{"formula": "CaH12O6Br2", "sg": "P321", "case": "+1% uniaxial strain along [0001], other dimensions held", "xc": "LAK", "m_e* [m_e]": 0.41}